Within optB88-vdW, TlIn4Cl2Br3 (C2/m) (remark: doubtful: the cell and its end members may not have kept one structure) is found to have a Tl5Cl2Br3–In5Cl2Br3 mixing energy (C2/m endmembers as reference) of -0.783 meV atom⁻¹.